According to PET-OMat-S (machine-learned potential), Sc4MgZnGa2 [P4/mmm] has a mixing energy relative to Sc2ZnGa and Sc2MgGa in the Fm-3m structure of -1.039 meV per atom.